DFT results

Compound, Symmetry, Functional, Im ε_inter at ħω = 3 eV, Im ε_inter at ħω = 5 eV
SrPtCu2, Pmmn, r2SCAN meta-GGA, 7.8, 4.2